{"formula": "SrCa3Si4", "sg": "Pmm2", "xc": "PBEsol", "phonon-limited resistivity along the most conductive direction at 300 K [μΩ·cm]": 25.91, "ratio of the resistivity along the least conductive direction to that along the most conductive": 3.29, "phonon contribution to the electrical resistivity at 77 K (Ziman formula) [μΩ·cm]": 4.58, "temperature coefficient of resistivity (TCR) due to electron-phonon scattering at 300 K [% per K]": 0.386, "electron mean free time in the Drude model at 300 K [fs]": 16.6, "PBEsol plasma energy [eV]": 2.69}
{"formula": "Ag2B2SeS3", "sg": "C2", "xc": "r²SCAN", "net magnetization [μB per atom]": 0.0}
{"formula": "Ti2V3C4", "sg": "C2/m", "xc": "r²SCAN", "compression modulus [GPa]": 235}
{"formula": "Na2(O2)Br", "sg": "C2/c", "xc": "HSE06", "computed E_g [eV]": 2.6}
{"formula": "Sc12Ni6In", "sg": "Im-3", "xc": "r²SCAN", "E_f [eV atom⁻¹]": -0.4}
{"formula": "Ba6Cd2Zn", "sg": "Fmmm", "xc": "r²SCAN", "net magnetization [μB per atom]": 0.0}
{"formula": "antiperovskite Co3CuN", "xc": "revTPSS", "net magnetization [μB per atom]": 0.9}
{"formula": "oldhamite (CaS)", "xc": "G0W0@r2SCAN", "computed spin-orbit-corrected G0W0 minimum direct gap [eV]": 5.33, "computed offset of the smallest direct gap above the band gap in G0W0 with SOC [eV]": 0.91}
{"formula": "Dy2Se2S", "sg": "Pnma", "case": "(013) surface", "xc": "r2SCAN+rVV10", "surface energy γ [J m⁻²]": 0.8}
{"formula": "Co4ZnGa11", "sg": "P2/m", "xc": "r²SCAN", "Λ at κ_cum/κ_L = 0.5 (r2SCAN phonon BTE, 300 K) [nm]": 22.9, "four-phonon contribution to the total scattering rate of heat-carrying phonons at 300 K (BTE, r2SCAN) [%]": 11.0}
{"formula": "Si2(CN2)N2", "sg": "Pba2", "xc": "the Bethe-Salpeter equation for an X-ray absorption spectrum (on r2SCAN's bands)", "remark": "at one of N's 4 sites", "X-ray absorption cross section at the first maximum of the nitrogen K edge from the Bethe–Salpeter equation [Mb]": 3.82}
{"formula": "Pd4Cu3Al2", "sg": "P-3m1", "xc": "r²SCAN", "E_f [eV atom⁻¹]": -0.5}
{"formula": "CuMn4GaS8", "sg": "F-43m", "xc": "r²SCAN", "E_f [eV atom⁻¹]": -0.8}
{"formula": "cubic Hf3N4", "sg": "I-43d", "xc": "r²SCAN", "electronic part of the relative permittivity at the r²SCAN level": 10.08}
{"formula": "NaAuO2", "sg": "Cmcm", "xc": "r²SCAN", "computed minimum vertical gap between the valence and conduction bands [eV]": 1.96}
{"formula": "Ag2CdSiSe3S", "sg": "Cm", "case": "bands: hse06, direction: fastest, kelvin: 300, field: 100, length: 50, deformation: 1.5", "xc": "ensemble Monte Carlo (on r2SCAN's valleys corrected by HSE06, with an input set by hand)", "remark": "with an input chosen by hand, with imaginary phonons left out", "electron ⟨v⟩ over the first 50 nm travelled at F = 100 kV/cm [10⁷ cm/s]": 2.73, "longitudinal electron mobility (∥ E, Monte Carlo) [cm2/V·s]": 660}
{"formula": "GdBiTe3", "sg": "R3m", "xc": "r2SCAN+rVV10", "Λ at κ_cum/κ_L = 0.5 (r2SCAN phonon BTE, 300 K) [nm]": 37.8, "four-phonon contribution to the total scattering rate of heat-carrying phonons at 300 K (BTE, r2SCAN) [%]": 6.5}
{"formula": "ScCoRu", "sg": "Cmcm", "xc": "r²SCAN", "E_f [eV atom⁻¹]": -0.3}
{"formula": "ZrSnSe4", "sg": "P-3m1", "case": "temperature: 300", "xc": "r2SCAN+rVV10", "LTC in the direction of easiest heat flow at 300 K from the phonon Boltzmann equation at the r2SCAN level [W/mK]": 9.98, "mean κ_lat at 300 K with no phonon–isotope scattering (r2SCAN phonon BTE) [W/mK]": 7.23, "four-phonon contribution to the total scattering rate of heat-carrying phonons at 300 K (BTE, r2SCAN) [%]": 5.1, "Λ at κ_cum/κ_L = 0.5 (r2SCAN phonon BTE, 300 K) [nm]": 40.5, "κ_L along a at 300 K (BTE, r2SCAN) [W/mK]": 9.98, "b-axis lattice thermal conductivity at 300 K from the Boltzmann transport equation with r2SCAN [W/mK]": 9.98}
{"formula": "triple perovskite Ba3CoNb2O9", "xc": "r²SCAN", "mass density [g/cc]": 6.48, "formation energy ΔE_cp relative to the most competing phases [meV atom⁻¹]": -22, "cohesive energy [eV atom⁻¹]": 6.22}
{"formula": "beta-NaFeO2-type MgSiN2", "xc": "r2SCAN's bands fitted to HSE06's (with spin-orbit coupling)", "E_g used (HSE06+SOC) [eV]": 5.56}
{"formula": "ScAlCO", "sg": "R-3m", "case": "temperature: 300", "xc": "r²SCAN", "κ_L along c at 300 K (r2SCAN-BTE) [W/mK]": 16.77}
{"formula": "ZrVSi", "sg": "P4/nmm", "xc": "r²SCAN", "remark": "the magnetic order is undecided", "net magnetization [μB per atom]": 0.0}
{"formula": "Ti3B4", "sg": "Immm", "xc": "isotropic Eliashberg theory in r2SCAN", "T_c (iso. Eliashberg, r2SCAN, incl. any SOC correction) [K]": 0.0}